- amorphous-phase InGaZnO4, Ga atom (bonded to 4 O; 3.73 Å from the defect) at an O vacancy holding one H (charge -1; as H on metal; the missing O was bonded to 2 In, 1 Ga and 1 Zn; nearest metals Zn at 1.6 Å, Ga at 2.2 Å, In at 2.4 Å, Ga at 3.1 Å and In at 3.3 Å): LAK on r2SCAN geometries (remark: such values missed their lab check; a learned potential made the glass; metals trap two of the electrons, and in HSE06 such forms are almost never as stable as charge +1) quadrupole coupling C_Q of ⁷¹Ga 21.3 MHz